Compound; System; Functional; Remark; Areal density of Sc(film)–Mo(electrode) contacts [per nm²]; Smallest interatomic separation between film-side Sc and electrode-side Mo [Å]; Interatomic distance averaged over Sc(film)···Mo(electrode) contacts [Å]
WZ Ga0.67Sc0.33N(0001) between N-terminated MoN(0001) plates with no voltage across them; 8 cation planes thick, ordered alloy with zigzag chains of the rarer cation, NiAs-type MoN strained to fit the film, abrupt single-domain model, at the interface that the polarization points toward; r2SCAN+rVV10; "not checked against measurements; an electrode reconstructed"; 3.5; 2.98; 2.98
a shorted capacitor of wurtzite Al0.67Sc0.33N (0001) between Mo(110) electrodes; 8 cation planes thick, ordered alloy with zigzag chains of the rarer cation, bcc Mo strained to fit the film, abrupt single-domain model, with 1 N added for each outermost cation at its top interface, polarized away from the top interface, at the interface that the polarization points away from; r2SCAN+rVV10; "not checked against measurements; an electrode reconstructed"; 10.9; 3.15; 3.38